compound  space group  case  method  remark  result
the gas-phase protolysis Pt(MeCp)(CH3)3 + HCOOH → Pt(HCOO)(CH3)3 + MeCpH  -  MeCpH: 1-methylcyclopentadiene  ωB97X-D3(BJ)  -  entropy of reaction at 298 K and 1 bar 13.2 J/(mol K)
scandium trialuminide  Pm-3m  freestanding (110) thin film (t = 1.3 nm), 9 atomic planes, Al termination on each side, ordered F adsorption on the top surface at 4.2 atoms nm⁻²  r2SCAN  not checked against measurements  surface binding energy per adsorbed F atom with respect to ½ F2 (negative if favourable, not ZPE-corrected) -4.71 eV
O added to a Si dangling bond backed by two C and one N, near the interface between nitrided SiO2 and the (11-20) face of 4H-SiC  -  0.7 Å into the 4H-SiC from interface 2  HISS  one site in one model; the site was built around H, so may be tight; a lower structure may be missing; the passivant also bonds to other atoms; not checked against measurements  binding energy with respect to atomic O (positive = exothermic binding), q = +1 → +1 2.52 eV
CHNH2* dissociating to CNH2* + H* on Al/Cu-terminated θ-CuAl2(101)  -  -  harmonic transition-state theory on r2SCAN+rVV10//rev-vdW-DF2  the same calculation in rev-vdW-DF2 missed its lab check on barriers  lg(k_fwd/s⁻¹) at 200 °C 1.3; lg(k_fwd/s⁻¹) at 300 °C 3.6; lg(k_fwd/s⁻¹) at 400 °C 5.2; log10 k_b (s⁻¹ per site, unit coverages) at 300 °C 5.8
Si4O5N2 on (001) silicon  -  O atom (bonded to 2 Si at 1.60 to 1.61 Å with an angle of 142°; 3.5 Å from the defect's centre; 4.2 Å into the amorphous Si4O5N2 from the other interface) at an N dangling bond (backed by two Si) with O in place of the N (charge 0; 3.6 Å into the amorphous Si4O5N2 from the interface) in a stack  HSE06 ΔSCF  atoms' shifts narrowly missed their lab check; one small model of the interface  O 1s chemical shift from the average binding energy in the bulk-like region of the amorphous Si4O5N2 in the absence of the defect -0.20 eV
non-crystalline In–Ga–Zn oxide with [In]:[Ga]:[Zn] = 1:1:2  -  Zn atom (bonded to 4 O at 1.87 to 2.01 Å), quenched, defect-free, sample ID 7  HSE06 on r2SCAN geometries  such values missed their lab check; a learned potential made the glass  nuclear quadrupole coupling constant C_Q of ⁶⁷Zn -24.3 MHz
reaction SiOC(CH3)(CHC(CH3)(O))* → acac* + Si* on Co/Si-terminated CoSi2(110)  -  acac: acetylacetonate  harmonic transition-state theory on rev-vdW-DF2  this method missed its lab check on barriers  lg(k_fwd/s⁻¹) at 200 °C 8.3; lg(k_fwd/s⁻¹) at 300 °C 8.9; lg(k_fwd/s⁻¹) at 400 °C 9.4; log10 k_b (s⁻¹ per site, unit coverages) at 300 °C 7.6
non-crystalline In-Zn oxide of metal composition In:Zn = 1:2  -  H atom (of a hydroxyl; nearest O at 0.975 and 2.99 Å; its O has Zn at 2.01 Å (which has 4 O), Zn at 2.11 Å (4 O), In at 2.21 Å (6 O)) at interstitial H (charge -1; as a hydroxyl; nearest metals In at 2.4 Å, Zn at 2.5 Å, Zn at 2.5 Å, In at 2.6 Å and Zn at 3.4 Å)  LAK on r2SCAN geometries  such values missed their lab check, which had only other elements; a learned potential made the glass; it may ionize in a larger cell; metals trap two of the electrons, and in HSE06 such forms are almost never as stable as charge +1  ²H QCC (C_Q) 0.273 MHz; quadrupolar asymmetry parameter η_Q 0.03